Computed values

Compound & Space group & Functional & Remark & top zone-centre optical mode [cm⁻¹] \\
\hline
rhombohedral cadmium bismuth lead oxide (CdBi$_{2}$PbO$_{6}$) & No. 146 & SevenNet-l3i5 (machine-learned potential) & without LO-TO splitting & 489 \\